Computed values

* CaGa2GeO6 (C2/c): r2SCAN number of electrons in occupied 4p states per Ge atom 1.0, barycentre of the filled part of the Ge 4p band referenced to the valence band edge Ev -3.98 eV, number of electrons in occupied 2p states per O atom 5.0, barycentre of the filled part of the O 2p band referenced to the valence band edge Ev -2.20 eV
* LaFeRu (Imma): r2SCAN number of electrons in occupied 4d states per Ru atom 7.4, centre of gravity of the occupied Ru 4d states with respect to the Fermi energy -1.89 eV
* In₂MoO₄(TeO₃)₂ (P2₁/c): r²SCAN+rVV10 number of electrons in occupied 5s states per Te atom 1.4, barycentre of the filled part of the Te 5s band referenced to the valence band edge Ev -7.98 eV, number of electrons in occupied 5p states per Te atom 1.8, barycentre of the filled part of the Te 5p band referenced to the valence band edge Ev -4.30 eV, number of electrons in occupied 2p states per O atom 4.9, barycentre of the filled part of the O 2p band referenced to the valence band edge Ev -2.75 eV
* RbSrAs (P4/nmm): r²SCAN+rVV10 number of electrons in occupied 4p states per Rb atom 6.0, barycentre of the filled part of the Rb 4p band referenced to the valence band edge Ev -11.90 eV, number of electrons in occupied 4s states per As atom 1.8, barycentre of the filled part of the As 4s band referenced to the valence band edge Ev -8.65 eV, number of electrons in occupied 4p states per As atom 4.9, barycentre of the filled part of the As 4p band referenced to the valence band edge Ev -0.56 eV
* Hf₂ZrNbO (P4/mmm): r2SCAN number of electrons in occupied 2p states per O atom 4.8, centre of gravity of the occupied O 2p states with respect to the Fermi energy -7.75 eV
* Ba₂PdGaAl₆ (R3̄m): r2SCAN number of electrons in occupied 5p states per Ba atom 6.0, centre of gravity of the occupied Ba 5p states with respect to the Fermi energy -14.29 eV, number of electrons in occupied 4d states per Pd atom 9.4, centre of gravity of the occupied Pd 4d states with respect to the Fermi energy -4.70 eV, number of electrons in occupied 4s states per Ga atom 1.1, centre of gravity of the occupied Ga 4s states with respect to the Fermi energy -6.42 eV
* MnRu₂ (C2/m): r2SCAN number of electrons in occupied 3d states per Mn atom 5.6, centre of gravity of the occupied Mn 3d states with respect to the Fermi energy -2.96 eV, number of electrons in occupied 4d states per Ru atom 7.3, centre of gravity of the occupied Ru 4d states with respect to the Fermi energy -3.01 eV
* BaRhZnGa₂ (P4/mmm): r2SCAN number of electrons in occupied 5p states per Ba atom 5.9, centre of gravity of the occupied Ba 5p states with respect to the Fermi energy -14.00 eV, number of electrons in occupied 4d states per Rh atom 8.5, centre of gravity of the occupied Rh 4d states with respect to the Fermi energy -3.26 eV, number of electrons in occupied 3d states per Zn atom 10, centre of gravity of the occupied Zn 3d states with respect to the Fermi energy -7.39 eV